Calculated properties

G₀W₀@r2SCAN gives AlP3Si (Pnma, orthorhombic) a theoretical Eg (G0W0) of 0.97 eV.
G₀W₀@r2SCAN predicts that AlCdSbSe (Pca21, orthorhombic) has a theoretical Eg (G0W0) of 2.01 eV.
Experiment gives GaHO2 (α, Pnma) an optical gap of 5.27 eV (direct allowed transition, sol-gel dip-coated film on quartz, UV-VIS absorption). G₀W₀@r2SCAN gives tsumgallite (GaHO2) a theoretical Eg (G0W0) of 6.44 eV.
G₀W₀@r2SCAN gives Ga2MgN4Si (I-42m, tetragonal) a theoretical Eg (G0W0) of 4.63 eV.